cubic boron monoarsenide, arsenic-on-boron antisite defect paired with a hydrogen interstitial, charge +1, C3v symmetry, local vibrational mode: the 2nd highest of 2, a bend or wag of H across its bond to As, 2-fold degenerate by PBEsol at r2SCAN's lattice (remark: the cell may be too small) → vibrational wavenumber in the harmonic approximation using a cell with 64 sites and a single k point 1087 cm⁻¹
bare RuAl(110), ordered monolayer of the phosphonic acid C10H6F17O3P (R-PO(OH)2 → RPO3H* + ½ H2, R = 1H,1H,2H,2H-perfluorodecyl), 2.66 molecules per nm², 1 per cell by optB88-vdW on rev-vdW-DF2 geometries (remark: not checked against measurements; r2SCAN+rVV10's magnetism here may be an artefact) → grafting energy per molecule from the vapour onto the ungrafted surface (favourable when negative) -3.02 eV